At the r2SCAN level, ScMg₂Pd₂Zn₂ (C2/m, no. 12) shows a B0 of 87 GPa.

At the r2SCAN level, LuCuO3 (Pnma) shows a B0 of 152 GPa.

At the r2SCAN level, Ba₆PtAg₂ (P2₁/c, no. 14) shows a B0 of 14 GPa.

According to r2SCAN, Y₃Pd₂Ga₄ (C2/m, no. 12) has a B0 of 92 GPa.